Calculated properties

dissociation of adsorbed CH3CH2C(O)CHCHCHCH into adsorbed CH3CH2C(O)CHCHCCH and H on Mo(110)
functional: optB88-vdW//rev-vdW-DF2
remark: the same calculation in rev-vdW-DF2 missed its lab check
Ea from the adsorbed reactant: 0.40 eV

reaction Ru(C6H6)(chd)* → Ru(cyclo[CCHCHCHCHCH])(chd)* + H* on Ru(0001), chd: 1,3-cyclohexadiene
functional: r2SCAN+rVV10//rev-vdW-DF2
remark: the same calculation in rev-vdW-DF2 missed its lab check
Ea from the adsorbed reactant: 0.74 eV
transition-state energy relative to the gas-phase reactant: -1.41 eV

reaction Al(iPr-amd)I* → AlI* + iPr-amd* on Al/Ni-terminated NiAl(110), iPr-amd: N,N'-diisopropylacetamidinate
functional: r2SCAN+rVV10//rev-vdW-DF2
remark: the same calculation in rev-vdW-DF2 missed its lab check; a bond is so stretched that an adsorbate may be little more than its pieces; the saddle has no imaginary mode on a rigid slab; the barrier may be far too high, as the path may not begin at the reactant's lowest pose; DFT didn't follow the whole path
Ea from the adsorbed reactant: 1.29 eV

dissociation of adsorbed SiC into C* and Si* on Ir(211)
functional: r2SCAN+rVV10//rev-vdW-DF2
remark: the same calculation in rev-vdW-DF2 missed its lab check
Ea from the adsorbed reactant: 0.42 eV

Al(CH3)I2* → AlI2* + CH3* on Cu(111)
functional: optB88-vdW//rev-vdW-DF2
remark: the same calculation in rev-vdW-DF2 missed its lab check
Ea from the adsorbed reactant: 1.26 eV
transition-state energy relative to the gas-phase reactant: -0.94 eV

the reaction cyclo[CH2CH2CH2CH2CH]* → cyclo[CH2CH2CH2CHCH]* + H* on Al-terminated γ-TiAl(110)
functional: r2SCAN+rVV10//rev-vdW-DF2
remark: the same calculation in rev-vdW-DF2 missed its lab check; the slab's lower magnetic state isn't used
Ea from the adsorbed reactant: 0.83 eV

CH3CH* → CH2CH* + H* on the Mo/N-terminated β-Mo2N(001) surface
functional: RPBE//rev-vdW-DF2
Ea from the adsorbed reactant: 0.46 eV

reaction SiN(CH3)2* → N(CH3)2* + Si* on Si-terminated PtSi(011) (axes b < a < c)
functional: rev-vdW-DF2
remark: this method missed its lab check
Ea from the adsorbed reactant: 0.20 eV

dissociation of adsorbed SiHI3 into adsorbed SiHI2 and adsorbed I on the Si-terminated (021) surface of C49-TiSi2 (indexed with a < c < b)
functional: r2SCAN+rVV10//rev-vdW-DF2
remark: the same calculation in rev-vdW-DF2 missed its lab check; the saddle is mainly another motion than the bond's breaking
Ea from the adsorbed reactant: 0.12 eV
transition-state energy relative to the gas-phase reactant: -0.43 eV

surface dissociation step CH3NH2* + * → CH2NH2* + H* on Co/Si-terminated CoSi(100)
functional: optB88-vdW//rev-vdW-DF2
remark: the same calculation in rev-vdW-DF2 missed its lab check
Ea from the adsorbed reactant: 1.17 eV
transition-state energy relative to the gas-phase reactant: -0.28 eV

AlHI2* → AlHI* + I* on the Al-terminated θ-CuAl2(001) surface
functional: optB88-vdW//rev-vdW-DF2
remark: the same calculation in rev-vdW-DF2 missed its lab check
Ea from the adsorbed reactant: 0.15 eV
transition-state energy relative to the gas-phase reactant: -1.92 eV

the reaction SiH2F2* → SiHF2* + H* on Si-terminated hexagonal MoSi2(10-11)
functional: r2SCAN+rVV10//rev-vdW-DF2
remark: the same calculation in rev-vdW-DF2 missed its lab check; the saddle is mainly another motion than the bond's breaking
Ea from the adsorbed reactant: 0.28 eV
transition-state energy relative to the gas-phase reactant: 0.02 eV

the reaction cyclo[CH2CH2CH2CH2CH2]* → cyclo[CH2CH2CH2CH2CH]* + H* on Si-terminated NbSi2(10-12)
functional: RPBE//rev-vdW-DF2
remark: the reactant is unbound in this method, so this means little
Ea from the adsorbed reactant: 1.53 eV

reaction Rh(cyclo[CCH2CH2CHCHCH2CH2CH])(Cp)* → Rh(Cp)* + cyclo[CCH2CH2CHCHCH2CH2CH]* on Rh(211)
functional: rev-vdW-DF2
remark: this method missed its lab check; the barrier may be far too high, as the path may not begin at the reactant's lowest pose; only an estimate, as no saddle converged
Ea from the adsorbed reactant: 1.30 eV

the reaction CH3NCCH2* → CH2CNCH2* + H* on Si-terminated CoSi2(111)
functional: rev-vdW-DF2
remark: this method missed its lab check
Ea from the adsorbed reactant: 1.45 eV
transition-state energy relative to the gas-phase reactant: -0.92 eV

CH4* → CH3* + H* on the Ni/Si-terminated NiSi(010) surface (lattice parameters b < a < c)
functional: optB88-vdW//rev-vdW-DF2
remark: the same calculation in rev-vdW-DF2 missed its lab check
Ea from the adsorbed reactant: 1.32 eV
transition-state energy relative to the gas-phase reactant: 1.16 eV